Calculated properties

The etch step F2(g) → F (on a further Si and a further Si) + F (on a further Si), with the surface's Si-Si parted (the first reaction of F2 near the Si-Ge back bond of (*Ge)2(*SiH)SiH; Ge in place of two of the site's Si neighbours) on Si(100)-(2×1), with one H on each dimer atom (1.18 nm² cell) was studied in r2SCAN+rVV10 (remark: this method missed its lab check on barriers; another bond may react more easily; no saddle was found), where its activation barrier (from the start of the path) equals 0.00 eV.
a free-standing (010) film of 6 cation layers cut from polar orthorhombic (Pca21) Hf0.5Zr0.5O2 (polar axis c, Hf and Zr in alternate planes, with 2 H2O taken up on each face per 27 Å² cell) was studied in r2SCAN on r2SCAN+rVV10 geometries (remark: not checked against measurements; sensitive to the arrangement of H), where its magnitude of the difference between its faces' vacuum levels equals 0.00 eV.
The 10 non-hydroxyl O atoms (those within 4 Å of the defect) at interstitial H (charge -1; as a hydroxyl; nearest metals In at 2.7 Å, In at 2.8 Å, In at 2.8 Å, Ga at 2.9 Å and Zn at 3.3 Å) in amorphous phase of In-Ga-Zn-O with 3:1:2 cation stoichiometry was studied in r2SCAN meta-GGA (remark: not checked against measurements; a learned potential made the glass; it may ionize in a larger cell; metals trap two of the electrons, and in HSE06 such forms are almost never as stable as charge +1; without the cell's charged background, about 0.2 eV higher per unit of positive charge), where its mean initial-state O 1s binding-energy shift (relative to the same atoms without the defect) equals -0.04 eV.
Within r2SCAN meta-GGA, the monoclinic β polymorph of Ga2O3 (C2/m) with O-site Cl doping (site fraction 5.56%, dopant density 3.2×10²¹/cm³) (periodic array of neutral dopants, site beside 3 Ga (1 of them tetrahedral), at the undoped r2SCAN lattice, site symmetry m) (remark: not checked against measurements) is found to have a mean nearest-neighbor distance of Cl of 2.341 Å, a shortest nearest-neighbor distance of Cl of 2.288 Å, a longest nearest-neighbor distance of Cl of 2.368 Å, a displacement of Cl from the lattice site of 0.44 Å and a mean nearest-neighbor distance of the replaced atom in the undoped host of 1.909 Å.
Within PBEsol on rescaled r2SCAN geometries, the complex of off-centre F_Al with one O interstitial in Al (aluminum) (Fm-3m) (108-site cell, d(F–O) = 2.66 Å, 1 host neighbor in common, CN(F–Al) = 3, CN(O–Al) = 4) (remark: not checked against measurements; takes r2SCAN's k-mesh correction, which is too large for this functional; may include binding to the vacancy beside F; the interaction reaches far, so further shells and periodic images may matter) is found to have a binding energy (positive if they attract) of 0.237 eV.
Pca2_1 Hf0.5Zr0.5O2:Nb with 12.5% Nb and 3.12% charge-compensating vacancies, both on the cation sublattice (no applied stress, random alloy modelled by one Zr14Hf13Nb4O64 SQS, single-domain, axis convention: 1 the longest axis, 3 parallel to P on the fluorite-referenced branch) was studied in HSE06 hybrid DFT (remark: not checked against measurements), where its piezoelectric constant d33 equals -2.4 pm/V, its piezoelectric constant d31 equals -13.5 pm/V, its piezoelectric constant d32 equals -3.1 pm/V, its piezoelectric constant d15 equals -7.4 pm/V, its piezoelectric constant d24 equals 4.2 pm/V and its piezoelectric constant d33,f of a clamped film (along c) equals -5.33 pm/V.
Within LAK on r2SCAN geometries, an In atom (bonded to 6 O; 3.54 Å from the defect) at an O vacancy holding two H (charge 0; as two H on metals; the missing O was bonded to 1 Ga and 3 Zn; nearest metals Zn at 1.7 Å, Zn at 1.9 Å, Zn at 1.9 Å, Ga at 2.4 Å and In at 3.5 Å) in amorphous In-Ga-Zn oxide (In:Ga:Zn = 1:2:1) (remark: such values missed their lab check, which had only other elements; a learned potential made the glass; includes a lasting rearrangement of the glass) is found to have a quadrupole coupling C_Q of ¹¹⁵In of 108 MHz.
Within CCSD(T)//ωB97X-D3(BJ), the gas-phase dissociative ionization e⁻ + SH(NEt2) → S(NEt2)⁺ + H + 2 e⁻ (remark: not checked against measurements) is found to have a thermochemical threshold energy at 0 K of 10.30 eV.